Relaxed structures from a DFT study of these cases:
- an O vacancy with 2 N in place of 2 O beside it near the interface of amorphous Al2O3 on β-Ga2O3(-201)
- an O vacancy near the interface of amorphous Al2O3 on β-Ga2O3(-201)

They can include metastable forms and reference structures, such as a clean host or a free molecule. Learned potentials proposed many of the starting structures, and made any amorphous part.

A periodic cell (Al48Ga60N2O159, charge -2), relaxed in r2SCAN:
269
Lattice="10.5862 0 0 0.3246 10.5813 0 0 0 25.3893" pbc="T T T"
Al 0.456 9.962 0.025
Ga 5.97 8.696 0.121
Ga 3.677 6.675 0.216
Ga 9.873 2.272 0.342
Ga 7.822 0.159 0.408
Ga 1.683 4.252 0.454
O 3.374 4.871 0.829
O 5.449 6.952 0.785
O 7.603 9.093 1.039
O 0.976 2.687 1.093
O 0.393 5.536 1.074
O 4.764 9.963 1.108
O 9.59 0.481 1.177
O 3.877 1.923 1.247
O 6.202 4.036 1.174
O 8.385 6.149 1.164
O 6.649 1.444 1.277
O 2.609 7.706 1.288
O 10.487 8.505 1.31
O 1.848 10.443 1.316
O 8.8 3.4 1.405
Ga 6.451 5.894 2.029
Ga 4.338 3.771 2.093
Ga 2.075 1.61 2.233
Ga 8.688 8.036 2.184
Ga 3.213 9.286 2.174
Ga 1.038 7.199 2.253
Ga 5.069 0.798 2.428
Ga 7.267 2.904 2.495
Ga 9.376 4.957 2.481
Ga 10.841 10.12 2.629
O 4.935 5.319 3.132
O 2.76 3.22 3.161
O 7.119 7.369 3.153
O 3.315 0.39 3.301
O 5.5 2.532 3.342
O 9.893 6.725 3.26
O 7.665 4.646 3.364
O 2.076 6.032 3.419
O 4.293 8.188 3.412
O 1.489 8.842 3.409
O 9.258 9.454 3.45
O 0.627 1.085 3.482
O 6.46 10.253 3.506
O 8.334 1.763 3.59
O 10.525 3.93 3.555
Ga 3.782 6.502 3.971
Ga 5.988 8.537 4.029
Ga 1.658 4.364 4.078
Ga 7.796 0.103 4.162
Ga 10.012 2.27 4.156
Ga 9.752 6.887 5.143
Ga 3.189 0.525 5.167
Ga 5.375 2.648 5.21
Ga 7.559 4.772 5.223
Ga 1.377 8.961 5.259
O 4.899 0.949 5.699
O 7.082 3.074 5.73
O 9.274 5.201 5.707
O 0.86 7.272 5.716
O 3.075 9.424 5.732
O 4.218 3.846 5.936
O 1.496 4.488 5.931
O 6.402 5.968 5.939
O 3.667 6.604 5.865
O 8.599 8.061 5.94
O 5.861 8.707 5.901
O 7.686 0.256 5.994
O 2.053 1.723 5.953
O 9.872 2.392 5.993
O 10.785 10.176 5.968
Ga 0.499 1.139 7.002
Ga 8.104 2.026 7.021
Ga 2.675 3.252 6.99
Ga 10.29 4.143 6.995
Ga 4.854 5.378 6.963
Ga 1.901 6.235 6.962
Ga 7.054 7.487 6.979
Ga 4.096 8.353 6.953
Ga 9.23 9.592 7.002
Ga 6.251 10.479 6.982
O 2.52 7.786 7.94
O 9.316 0.776 7.999
O 6.532 1.447 7.976
O 0.917 2.9 7.992
O 8.725 3.577 7.985
O 3.107 5.02 7.986
O 0.346 5.671 7.973
O 5.276 7.121 7.976
O 7.455 9.226 7.99
O 4.704 9.896 7.968
O 1.551 0.049 8.191
O 3.732 2.171 8.178
O 5.909 4.302 8.192
O 8.097 6.402 8.194
O 10.285 8.507 8.184
Ga 3.233 0.505 8.785
Ga 5.402 2.637 8.805
Ga 7.585 4.748 8.831
Ga 9.783 6.843 8.805
Ga 1.38 8.959 8.789
Ga 9.18 0.918 9.88
Ga 0.773 3.049 9.876
Ga 2.979 5.136 9.876
Ga 5.171 7.245 9.861
Ga 7.343 9.364 9.875
O 0.309 1.345 10.379
O 2.493 3.443 10.375
O 4.684 5.565 10.408
O 6.874 7.666 10.394
O 9.051 9.794 10.373
O 7.978 2.126 10.537
O 10.198 4.293 10.538
O 3.099 0.63 10.63
O 5.251 2.754 10.64
O 1.823 6.339 10.633
O 9.678 7.012 10.643
O 3.996 8.438 10.594
O 1.257 9.084 10.629
O 6.163 10.575 10.58
O 7.478 4.881 10.675
Ga 4.633 9.986 11.629
Ga 1.329 0.297 11.673
Ga 6.473 1.542 11.655
Ga 3.505 2.403 11.691
Ga 8.688 3.624 11.661
Ga 5.69 4.512 11.719
Ga 0.247 5.753 11.694
Ga 7.896 6.623 11.719
Ga 2.446 7.862 11.659
Ga 10.083 8.736 11.673
O 4.1 3.96 12.64
O 8.514 8.189 12.63
O 10.692 10.272 12.618
O 4.719 1.145 12.71
O 1.971 1.817 12.664
O 6.834 3.269 12.695
O 9.124 5.482 12.742
O 6.312 6.067 12.684
O 2.878 9.589 12.661
O 7.524 0.425 12.779
O 1.312 4.663 12.825
O 0.699 7.504 12.769
O 5.687 8.895 12.798
N 9.611 2.683 12.949
O 3.47 6.827 12.925
Ga 9.216 0.961 13.331
Ga 0.74 3.007 13.436
Ga 7.367 9.36 13.403
Ga 2.954 5.138 13.463
Ga 5.159 7.267 13.46
Al 2.823 9.665 14.434
Al 4.726 1.181 14.526
Al 6.955 3.43 14.518
Al 9.013 5.376 14.586
Al 0.56 7.522 14.588
O 4.481 10.11 14.926
O 6.355 1.751 14.959
O 10.72 5.858 15.105
O 2.187 8.146 15.123
O 1.343 0.165 15.166
O 9.149 0.867 15.18
O 5.595 4.498 15.187
O 7.268 9.485 15.231
O 0.797 2.881 15.31
O 2.854 5.008 15.266
O 8.018 6.708 15.313
O 5.351 7.345 15.299
O 3.564 2.257 15.367
O 10.031 8.658 15.368
Al 6.452 5.997 15.844
Al 1.917 1.637 16.005
Al 7.4 0.675 16.088
Al 4.06 3.867 16.093
Al 5.603 9.03 16.152
Al 10.505 10.242 16.162
Al 9.743 2.545 16.414
Al 1.321 5.056 16.425
Al 8.483 8.282 16.411
Al 2.383 8.206 16.917
O 5.659 0.092 17.062
O 0.189 1.233 17.156
N 8.049 2.147 17.189
O 10.461 4.106 17.236
O 3.967 8.986 17.248
O 8.815 10.06 17.178
O 1.518 6.707 17.334
O 6.768 8.088 17.338
O 2.632 4.126 17.435
O 6.908 5.25 17.37
O 1.071 9.316 17.475
O 2.652 0.957 17.552
O 5.079 3.522 17.669
O 9.322 7.17 17.705
Al 4.138 0.089 17.929
Al 6.976 3.394 18.074
Al 1.152 0.289 18.277
Al 8.146 5.992 18.346
Al 0.336 7.449 18.643
Al 7.856 0.747 18.696
Al 3.803 4.124 18.714
Al 10.165 4.149 18.959
O 8.426 4.357 19.059
Al 6.653 8.37 19.083
O 6.582 1.985 19.254
O 10.736 5.773 19.566
O 7.559 9.745 19.645
O 4.351 0.459 19.687
O 4.177 5.57 19.67
O 7.458 6.882 19.713
O 2.116 7.909 19.652
O 4.939 8.383 19.716
O 9.154 0.732 19.882
O 0.431 2.919 19.903
O 10.304 8.603 19.914
O 1.18 0.166 19.964
O 3.474 2.974 20.026
Al 3.636 7.197 20.092
Al 5.183 2.092 20.311
Al 1.922 3.109 20.826
Al 4.401 9.732 20.808
Al 9.038 9.674 20.784
Al 10.536 1.3 20.876
Al 1.221 9.102 20.858
O 5.787 3.746 21.038
Al 0.333 5.863 21.3
Al 5.025 5.327 21.357
Al 7.986 6.533 21.363
O 1.661 4.693 21.699
O 4.1 6.899 21.795
O 2.908 9.448 21.793
O 9.245 5.283 21.851
O 8.632 8.074 21.902
O 10.595 10.274 21.917
O 5.353 1.504 22.021
O 1.583 1.849 21.959
O 0.9 7.364 22.018
O 6.419 6.263 22.081
O 5.535 9.345 22.103
O 7.808 0.003 22.32
O 9.497 2.242 22.251
Al 6.152 0.102 22.747
Al 5.596 3.173 22.792
O 4.293 4.472 22.83
Al 5.491 7.665 22.819
Al 8.89 3.772 22.893
Al 9.262 0.666 23.191
Al 2.639 4.782 23.191
O 7.197 3.732 23.518
Al 8.623 8.325 23.642
Al 3.106 9.428 23.569
Al 1.738 1.736 23.677
Al 0.971 7.397 23.746
O 6.92 7.987 23.995
O 3.055 0.55 24.12
O 2.057 3.421 24.167
O 2.181 6.156 24.234
O 9.857 7.071 24.244
O 4.27 8.172 24.2
O 1.528 8.973 24.278
O 0.238 1.046 24.364
O 5.274 2.449 24.44
O 9.754 4.171 24.415
O 9.41 9.749 24.399
O 6.205 10.522 24.512
O 8.256 1.691 24.69
Al 4.495 0.993 25.154
Al 6.833 2.906 25.162
Al 9.58 5.684 25.296

A periodic cell (Al48Ga60N2O159), relaxed in r2SCAN:
269
Lattice="10.5862 0 0 0.3246 10.5813 0 0 0 25.3893" pbc="T T T"
Al 0.487 9.935 0.041
Ga 5.974 8.685 0.103
Ga 3.695 6.659 0.238
Ga 7.856 0.144 0.444
Ga 9.898 2.257 0.372
Ga 1.731 4.242 0.424
O 3.417 4.85 0.817
O 5.467 6.939 0.766
O 1.024 2.672 1.047
O 7.622 9.063 1.003
O 0.446 5.522 1.054
O 4.778 9.958 1.092
O 9.612 0.472 1.185
O 6.212 4.019 1.189
O 8.411 6.128 1.171
O 6.67 1.435 1.277
O 3.887 1.901 1.267
O 2.616 7.698 1.278
O 10.504 8.492 1.313
O 1.866 10.428 1.315
O 8.795 3.382 1.4
Ga 6.454 5.885 2.039
Ga 4.346 3.76 2.121
Ga 2.087 1.601 2.243
Ga 8.7 8.018 2.191
Ga 3.218 9.27 2.191
Ga 1.053 7.18 2.26
Ga 5.07 0.789 2.461
Ga 7.277 2.893 2.537
Ga 9.373 4.944 2.504
Ga 10.855 10.102 2.644
O 4.944 5.312 3.137
O 7.126 7.358 3.145
O 2.766 3.21 3.166
O 3.323 0.367 3.31
O 9.906 6.705 3.265
O 5.51 2.516 3.358
O 7.671 4.63 3.382
O 2.092 6.017 3.421
O 4.306 8.169 3.407
O 1.501 8.825 3.415
O 9.262 9.439 3.445
O 0.638 1.078 3.477
O 10.536 3.906 3.545
O 6.477 10.232 3.498
O 8.349 1.741 3.599
Ga 3.791 6.49 3.991
Ga 5.996 8.52 4.04
Ga 1.663 4.354 4.087
Ga 7.805 0.084 4.18
Ga 10.025 2.253 4.176
Ga 3.19 0.503 5.182
Ga 5.379 2.628 5.235
Ga 7.564 4.75 5.247
Ga 9.759 6.865 5.154
Ga 1.383 8.939 5.271
O 4.904 0.924 5.703
O 7.089 3.049 5.744
O 9.282 5.178 5.715
O 0.866 7.252 5.725
O 3.081 9.399 5.738
O 1.5 4.472 5.94
O 3.674 6.586 5.881
O 5.866 8.683 5.91
O 7.685 0.232 6.008
O 2.055 1.704 5.963
O 9.873 2.373 6.009
O 4.224 3.828 5.954
O 6.406 5.944 5.958
O 8.602 8.034 5.953
O 10.784 10.154 5.975
Ga 0.498 1.119 7.011
Ga 8.103 2.005 7.041
Ga 2.676 3.235 7
Ga 10.289 4.125 7.011
Ga 4.858 5.358 6.984
Ga 1.902 6.214 6.975
Ga 7.057 7.46 6.993
Ga 4.098 8.329 6.966
Ga 9.232 9.568 7.011
Ga 6.252 10.456 6.991
O 9.31 0.752 8.014
O 6.528 1.424 7.992
O 0.917 2.884 8.002
O 8.725 3.556 8.01
O 3.109 5.002 8.005
O 0.347 5.651 7.991
O 5.279 7.098 7.998
O 2.521 7.765 7.951
O 7.454 9.197 8.004
O 4.707 9.873 7.976
O 1.552 0.027 8.19
O 3.729 2.161 8.2
O 5.909 4.287 8.228
O 8.088 6.38 8.232
O 10.272 8.487 8.212
Ga 3.233 0.485 8.779
Ga 5.403 2.618 8.82
Ga 9.779 6.817 8.823
Ga 1.376 8.94 8.785
Ga 7.586 4.723 8.867
Ga 9.166 0.9 9.889
Ga 0.755 3.035 9.878
Ga 2.974 5.119 9.89
Ga 5.171 7.209 9.879
Ga 7.333 9.327 9.876
O 0.309 1.314 10.36
O 2.47 3.433 10.408
O 9.026 9.782 10.415
O 7.949 2.101 10.549
O 4.673 5.541 10.46
O 6.862 7.643 10.453
O 3.103 0.61 10.626
O 10.183 4.281 10.556
O 1.812 6.323 10.649
O 3.99 8.408 10.605
O 1.242 9.068 10.629
O 6.153 10.534 10.599
O 5.252 2.738 10.669
O 7.465 4.849 10.728
O 9.655 6.979 10.674
Ga 1.307 0.272 11.648
Ga 4.613 9.954 11.618
Ga 6.457 1.508 11.651
Ga 3.513 2.38 11.676
Ga 8.678 3.587 11.686
Ga 0.233 5.74 11.698
Ga 2.435 7.848 11.653
Ga 10.072 8.711 11.668
Ga 5.688 4.482 11.775
Ga 7.887 6.577 11.762
O 2.851 9.582 12.65
O 4.723 1.124 12.724
O 2.01 1.761 12.673
O 4.09 3.93 12.682
O 8.523 8.136 12.688
O 10.689 10.223 12.654
O 7.467 0.398 12.813
N 9.682 2.56 12.823
O 6.842 3.231 12.781
O 1.296 4.673 12.841
O 9.11 5.429 12.821
O 6.302 6.037 12.753
O 0.671 7.506 12.78
O 5.635 8.874 12.849
O 3.436 6.836 12.956
Ga 9.181 0.911 13.324
Ga 0.767 2.976 13.318
Ga 7.335 9.311 13.355
Ga 2.942 5.136 13.46
Ga 5.127 7.236 13.495
Al 2.734 9.728 14.402
Al 4.676 1.159 14.514
Al 6.947 3.279 14.6
Al 0.502 7.62 14.578
Al 9.12 5.357 14.657
O 4.391 10.113 14.943
O 1.261 0.264 15.146
O 6.3 1.662 15.083
O 10.763 5.963 15.142
O 8.915 0.751 15.151
O 0.923 2.987 15.206
O 5.648 4.431 15.25
O 2.09 8.253 15.152
O 7.223 9.325 15.233
O 2.921 5.098 15.277
O 3.586 2.288 15.364
N 8.517 3.774 15.381
O 7.964 6.577 15.363
O 5.3 7.29 15.359
O 9.93 8.703 15.454
Al 1.948 1.712 15.928
Al 6.379 5.935 15.928
Al 7.223 0.392 15.977
Al 9.962 2.972 16.147
Al 4.06 3.893 16.105
Al 10.422 10.383 16.142
Al 5.489 8.96 16.184
Al 8.407 8.091 16.314
Al 1.416 5.231 16.44
Al 2.255 8.367 16.942
O 5.57 0.036 17.018
O 10.576 1.466 17.094
O 10.618 4.263 17.255
O 3.876 9.027 17.276
O 8.62 10.478 17.323
O 2.63 4.192 17.411
O 1.487 6.836 17.38
O 6.772 8.111 17.367
O 0.959 9.531 17.442
O 2.555 1.054 17.527
O 6.702 5.395 17.588
O 5.009 3.523 17.722
O 9.299 7.193 17.696
Al 4.035 0.124 17.866
Al 0.992 0.514 18.247
Al 8.165 6.007 18.341
Al 6.649 3.778 18.592
Al 3.721 4.156 18.736
Al 0.298 7.455 18.707
Al 7.745 0.515 18.896
Al 10.213 4.174 18.937
O 8.448 4.303 18.921
O 6.665 1.945 19.002
Al 6.615 8.293 19.12
O 4.371 0.477 19.625
O 4.012 5.64 19.623
O 10.68 5.798 19.597
O 2.049 7.994 19.634
O 7.505 6.852 19.748
O 4.901 8.362 19.715
O 7.491 9.649 19.788
O 1.116 0.246 19.924
O 0.414 2.921 19.893
O 10.258 8.629 19.93
O 9.087 0.719 19.957
O 3.45 2.955 20.019
Al 5.183 2.101 20.136
Al 3.534 7.246 20.12
O 5.866 3.939 20.295
Al 1.906 3.077 20.834
Al 1.202 9.18 20.828
Al 4.404 9.747 20.767
Al 10.493 1.311 20.917
Al 9.04 9.623 20.912
Al 5.058 5.351 21.167
Al 0.327 5.834 21.336
Al 8.006 6.525 21.41
O 1.675 4.674 21.673
O 2.909 9.467 21.744
O 4.094 6.868 21.785
O 5.517 1.651 21.883
O 9.233 5.244 21.856
O 10.607 10.263 21.935
O 1.554 1.834 21.97
O 6.403 6.234 22.037
O 0.913 7.328 22.019
O 8.66 8.05 21.961
O 5.53 9.392 22.071
O 9.486 2.229 22.261
O 8.15 10.576 22.345
O 4.358 4.324 22.529
Al 6.164 0.137 22.723
Al 5.488 7.67 22.802
Al 5.585 3.108 22.932
Al 8.893 3.749 22.922
Al 2.735 4.779 23.11
Al 9.274 0.66 23.242
O 7.175 3.702 23.488
Al 3.115 9.431 23.541
Al 1.751 1.742 23.691
Al 1.017 7.369 23.746
Al 8.644 8.291 23.711
O 6.92 7.963 23.97
O 3.073 0.55 24.094
O 2.16 3.431 24.121
O 2.281 6.139 24.182
O 4.29 8.191 24.165
O 9.897 7.043 24.257
O 1.549 8.96 24.262
O 0.252 1.042 24.368
O 9.76 4.153 24.42
O 9.435 9.735 24.414
O 5.269 2.415 24.495
O 6.195 10.525 24.472
O 8.269 1.675 24.691
Al 4.484 0.927 25.201
Al 6.857 2.856 25.24
Al 9.616 5.661 25.318

A periodic cell (Al48Ga60N2O159, charge +3, net moment 1 μB), relaxed in r2SCAN:
269
Lattice="10.5862 0 0 0.3246 10.5813 0 0 0 25.3893" pbc="T T T"
Al 0.474 9.926 0.05
Ga 5.966 8.684 0.114
Ga 3.691 6.658 0.247
Ga 9.891 2.25 0.384
Ga 1.719 4.236 0.43
Ga 7.843 0.146 0.465
O 3.408 4.852 0.792
O 5.464 6.942 0.763
O 1.018 2.662 1.041
O 0.437 5.517 1.044
O 7.62 9.053 0.992
O 4.767 9.958 1.097
O 9.602 0.471 1.184
O 6.199 4.022 1.191
O 8.407 6.129 1.161
O 6.664 1.436 1.277
O 3.878 1.904 1.273
O 2.607 7.703 1.267
O 10.496 8.491 1.302
O 1.856 10.428 1.312
O 8.774 3.384 1.375
Ga 6.451 5.885 2.035
Ga 4.339 3.765 2.113
Ga 2.083 1.604 2.248
Ga 1.046 7.181 2.249
Ga 8.697 8.017 2.191
Ga 3.21 9.272 2.189
Ga 5.063 0.794 2.468
Ga 7.268 2.898 2.538
Ga 9.368 4.948 2.49
Ga 10.852 10.107 2.647
O 4.934 5.317 3.128
O 7.122 7.359 3.143
O 2.757 3.22 3.159
O 3.318 0.371 3.313
O 9.903 6.709 3.256
O 5.507 2.519 3.358
O 7.669 4.633 3.373
O 2.08 6.028 3.421
O 4.295 8.179 3.412
O 1.499 8.826 3.409
O 9.26 9.443 3.444
O 0.634 1.081 3.483
O 10.523 3.913 3.541
O 6.472 10.239 3.501
O 8.342 1.752 3.602
Ga 3.783 6.495 3.978
Ga 5.992 8.525 4.026
Ga 1.652 4.363 4.076
Ga 7.803 0.09 4.173
Ga 10.019 2.26 4.169
Ga 9.764 6.868 5.137
Ga 3.202 0.504 5.176
Ga 5.386 2.634 5.225
Ga 7.569 4.755 5.231
Ga 1.392 8.937 5.258
O 4.907 0.938 5.724
O 9.279 5.19 5.728
O 0.859 7.262 5.744
O 7.089 3.064 5.761
O 3.074 9.416 5.765
O 4.228 3.831 5.948
O 1.496 4.472 5.939
O 3.67 6.594 5.877
O 8.614 8.041 5.948
O 5.87 8.695 5.906
O 7.698 0.245 6.01
O 2.07 1.699 5.976
O 9.88 2.377 6.011
O 6.413 5.949 5.951
O 10.803 10.152 5.987
Ga 0.513 1.119 6.989
Ga 8.115 2.011 7.028
Ga 2.688 3.239 6.977
Ga 10.297 4.129 6.995
Ga 4.858 5.368 6.95
Ga 1.906 6.219 6.965
Ga 7.06 7.473 6.959
Ga 4.107 8.335 6.953
Ga 9.243 9.569 6.987
Ga 6.263 10.465 6.983
O 9.33 0.76 8.02
O 6.556 1.424 8.021
O 0.927 2.881 8.003
O 8.742 3.555 8.03
O 3.112 5.005 7.995
O 0.359 5.642 8.013
O 5.286 7.106 7.983
O 2.534 7.765 7.967
O 7.469 9.209 7.996
O 4.724 9.874 7.992
O 3.726 2.184 8.225
O 5.892 4.308 8.228
O 8.083 6.413 8.231
O 10.267 8.513 8.238
O 1.53 0.07 8.258
Ga 3.247 0.493 8.757
Ga 5.412 2.629 8.794
Ga 7.58 4.745 8.8
Ga 9.784 6.829 8.789
Ga 1.386 8.947 8.766
Ga 0.8 3.031 9.844
Ga 5.181 7.224 9.841
Ga 7.358 9.333 9.846
Ga 9.195 0.885 9.862
Ga 2.991 5.127 9.856
O 2.488 3.454 10.443
O 0.27 1.384 10.512
O 4.674 5.568 10.464
O 6.862 7.667 10.457
O 9.032 9.795 10.46
O 3.133 0.62 10.627
O 8.024 2.081 10.63
O 10.228 4.234 10.616
O 4.014 8.414 10.613
O 1.256 9.08 10.635
O 6.204 10.535 10.632
O 5.302 2.75 10.669
O 7.472 4.862 10.687
O 1.837 6.322 10.655
O 9.665 6.964 10.665
Ga 1.365 0.244 11.624
Ga 6.49 1.492 11.648
Ga 8.67 3.633 11.619
Ga 2.467 7.848 11.637
Ga 4.646 9.951 11.6
Ga 3.561 2.382 11.651
Ga 5.701 4.501 11.716
Ga 0.278 5.744 11.665
Ga 7.898 6.593 11.7
Ga 10.097 8.702 11.651
O 4.765 1.142 12.726
O 2.054 1.746 12.681
O 4.144 3.924 12.702
O 6.342 6.027 12.741
O 8.557 8.108 12.706
O 2.879 9.587 12.654
O 10.726 10.222 12.686
N 9.727 2.566 12.835
O 6.915 3.248 12.776
O 9.127 5.383 12.785
O 0.684 7.51 12.771
O 7.498 0.418 12.9
O 1.318 4.695 12.877
O 5.657 8.891 12.86
O 3.456 6.847 12.963
Ga 0.895 2.985 13.321
Ga 7.362 9.295 13.341
Ga 9.22 0.849 13.361
Ga 2.993 5.146 13.454
Ga 5.161 7.235 13.452
Al 2.762 9.73 14.403
Al 4.676 1.162 14.504
Al 6.827 3.314 14.55
Al 9.164 5.46 14.571
Al 0.529 7.659 14.557
O 4.417 10.122 14.954
O 6.301 1.694 15.106
O 0.183 5.999 15.13
O 2.114 8.253 15.144
O 1.29 0.244 15.194
O 9.05 0.986 15.226
O 0.91 2.933 15.195
N 8.564 3.758 15.229
O 7.274 9.35 15.235
O 5.66 4.471 15.268
O 2.918 5.076 15.28
O 5.312 7.315 15.328
O 3.595 2.287 15.372
O 7.987 6.552 15.371
O 9.941 8.755 15.437
Al 7.185 0.407 16.013
Al 1.985 1.696 15.978
Al 6.366 6 15.956
Al 9.976 2.797 16.135
Al 4.049 3.892 16.121
Al 5.494 8.962 16.165
Al 10.473 10.386 16.174
Al 8.428 8.104 16.317
Al 1.398 5.192 16.415
Al 2.296 8.332 16.924
O 5.604 0.025 17.034
O 0.064 1.422 17.161
O 10.518 4.209 17.192
O 6.774 8.079 17.348
O 3.904 9.008 17.267
O 8.644 10.504 17.303
O 2.565 4.118 17.405
O 1.529 6.791 17.354
O 6.789 5.355 17.549
O 0.972 9.465 17.486
O 2.598 1.013 17.556
O 4.992 3.569 17.716
O 9.332 7.207 17.688
Al 4.072 0.09 17.9
Al 1.06 0.455 18.29
Al 8.216 5.996 18.365
Al 6.632 3.789 18.627
Al 3.674 4.141 18.736
Al 0.365 7.418 18.653
Al 7.705 0.491 18.882
Al 10.21 4.133 18.921
O 8.45 4.274 18.936
O 6.66 1.943 18.998
Al 6.59 8.263 19.117
O 4.385 0.462 19.642
O 3.971 5.633 19.605
O 10.658 5.796 19.567
O 1.981 7.962 19.646
O 7.513 6.844 19.739
O 4.87 8.354 19.7
O 7.467 9.632 19.773
O 0.42 2.892 19.879
O 10.191 8.662 19.929
O 1.094 0.182 19.961
O 9.085 0.656 19.951
O 3.431 2.936 20.015
Al 3.501 7.235 20.121
Al 5.163 2.102 20.165
O 5.841 3.94 20.288
Al 4.408 9.732 20.787
Al 1.897 3.075 20.851
Al 1.219 9.157 20.936
Al 10.512 1.292 20.961
Al 8.944 9.662 20.998
Al 5.023 5.347 21.17
Al 0.307 5.824 21.326
Al 7.98 6.515 21.421
O 1.657 4.683 21.662
O 9.219 5.247 21.837
O 4.068 6.865 21.774
O 2.909 9.445 21.761
O 5.491 1.657 21.895
O 8.647 8.061 21.948
O 10.568 10.243 21.945
O 1.531 1.82 21.973
O 6.374 6.234 22.019
O 0.852 7.377 21.969
O 5.539 9.381 22.069
O 9.46 2.216 22.23
O 7.787 0.034 22.344
O 4.334 4.316 22.52
Al 6.125 0.149 22.752
Al 5.47 7.663 22.813
Al 8.875 3.743 22.919
Al 5.566 3.114 22.955
Al 2.716 4.777 23.119
Al 9.243 0.675 23.283
O 7.162 3.706 23.479
Al 3.112 9.429 23.576
Al 1.74 1.738 23.709
Al 0.997 7.375 23.73
Al 8.634 8.274 23.741
O 6.914 7.948 23.958
O 3.066 0.551 24.096
O 2.142 3.429 24.114
O 2.252 6.154 24.142
O 9.885 7.026 24.23
O 4.282 8.182 24.165
O 1.527 8.964 24.242
O 0.232 1.041 24.359
O 9.757 4.149 24.396
O 9.416 9.73 24.405
O 5.268 2.405 24.506
O 6.173 10.51 24.484
O 8.258 1.668 24.68
Al 4.473 0.925 25.219
Al 6.856 2.859 25.254
Al 9.607 5.647 25.309
